DFT results

fluorite-type AuGa2 / r2SCAN, harmonic / 1D u_rms(Au) at 298 K (r2SCAN): 0.119 Å